With DFT-HSE06, we obtain for In(Ge) (site 2 of 2) in monoclinic ordered Sn0.5Ge0.5Te (space group Pm) (1 in 8) a calculated widest gap in the density of states around EF of 0.355 eV and a calculated HOMO-LUMO energy gap ΔEHL of 0.000 eV.
Calculations on the (010) facet of monoclinic Ba2HgO2Br2 (space group C2/m) (4.2 Å film) with DFT-HSE06 yield an electron affinity (EA) of 2.05 eV.
Calculations on a neutral S vacancy in V2S (space group P4/nmm) (24-atom cell, V-rich) with HSE06+D3(BJ) (remark: doubtful: it includes the strain energy of another functional's geometry) yield a defect formation energy of 1.47 eV.
With DFT-PBEsol, we obtain for orthorhombic CoNi3 (space group Imm2) (remark: without LO-TO splitting) an ω_max(Γ) of 309 cm⁻¹.